DFT results

When Mo(C6H6)2 adsorbed on a full inhibitor layer of bis(dimethylamino)dimethylsilane (bound by SiMe2(NMe2)2 → SiC4H12N* + C2H6N*; 1.3 per nm²), less one molecule per cell, on bare W(110) (1.48 nm² cell) is calculated with r²SCAN+rVV10, the shortest distance from the molecule's C to the surface's W is 2.18 Å, the shortest distance from the molecule's Mo to the surface's W is 2.36 Å, the height of the precursor's Mo above the undisturbed layer's top heavy atom is -1.6 Å and the net Bader charge of the adsorbed molecule is -2.17 e.